Computed values

compound & symmetry & case & theory & result \\
\hline
NbSiZr(010) surface & #62 & 5.4 Å thick & PBEsol & WF 3.68 eV \\
AlAs$_{2}$In$_{3}$P$_{2}$ & #5 & neutral Cu interstitial, vs. pure elements, 32 atoms/cell & PET-OMAD-S+D3(BJ) (machine-learned potential) & formation energy 1.00 eV \\